Simulation summary

According to r2SCAN+U, Ni(VO)₂(PO₄)₂ (P2₁/c) has a quadrupole coupling size (V) of 9.06 MHz, a highest NQR line (V) of 1.93 MHz, a field gradient Vzz (P) of -1.46 ×10²¹ V/m² and a field gradient's asymmetry (P) of 0.76.

At the r2SCAN level, LaCo2SbN (Cmcm) shows a quadrupole coupling size (Co) of 19.3 MHz, a highest NQR line (Co) of 4.07 MHz, a field gradient Vzz (Sb) of -2.36 ×10²¹ V/m², a field gradient's asymmetry (Sb) of 0.69, a quadrupole coupling size (Sb) of 31.0 MHz and a highest NQR line (Sb) of 8.64 MHz.

According to r2SCAN, LaRu₃Ga₂ (P6/mmm) has a quadrupole coupling size (Ru) of 75.3 MHz, a highest NQR line (Ru) of 22.6 MHz, a field gradient Vzz (Ga) of -10.6 ×10²¹ V/m², a field gradient's asymmetry (Ga) of 0.00, a quadrupole coupling size (Ga) of 43.9 MHz and a highest NQR line (Ga) of 22.0 MHz.

At the r2SCAN level, MgGaON (Pca2₁) shows a quadrupole coupling size (Ga) of 33.6 MHz, a highest NQR line (Ga) of 16.8 MHz, a field gradient Vzz (O) of 3.98 ×10²¹ V/m², a field gradient's asymmetry (O) of 0.10, a quadrupole coupling size (O) of 2.47 MHz and a highest NQR line (O) of 0.738 MHz.